Simulation summary

According to r2SCAN meta-GGA, Gd$_{3}$Si$_{5}$ on an AlGaAs$_{2}$(001) substrate has an interface energy per unit area of -0.14 J m⁻².